compound, space group, system, theory, calculated direct band gap [eV]
AsSbSTe2, R3m, -, PBE+D3, 0.309
AlTaO4, I-4m2, "(100) surface, 7.6 Å film", HSE06@PBE, 5.303
GeSi3 (11-20), P3m1, "3.9 Å film, hydrogen-capped", DFT-HSE06, 3.969
InAlPAs, P3m1, "(11-20) surface, 10.3 Å film", HSE06@PBE, 1.974